Simulation summary

Within HSE06, neutral Cu on the Ti site (Cu_Ti) in CuRhTi (space group I4mm) (27-atom simulation cell) is found to have an electronic density of states near the Fermi level (within about 0.4 eV) of 0.320 states/eV per atom.
Ga substituting for Ta in 2H-TaSe2 (space group P63/mmc) (1 in 8) was studied in vdW-DF (remark: doubtful: the cells may differ in a second way, such as a distortion that only some of them made, so their differences needn't come from the stated change), where its electronic density of states near the Fermi level (within about 0.4 eV) equals 0.597 states/eV per atom.
Within optB88-vdW, Nb at the Ta position (Nb_Ta) in TaSiC2 (space group P-4m2) (1 out of 8) is found to have an electronic density of states near the Fermi level (within about 0.4 eV) of 0.284 states/eV per atom.
Within r2SCAN, Ni at the Cu position (Ni_Cu) (site 4 of 4) in CuCo (space group P3m1) (x_Ni = 6.25%) is found to have an electronic density of states near the Fermi level (within about 0.4 eV) of 0.595 states/eV per atom, a spin polarization P close to the Fermi level of -47.63 %, a total magnetization of the cell of 28.42 Bohr magnetons and a highest spin magnetic moment among all atomic sites of 1.905 Bohr magnetons.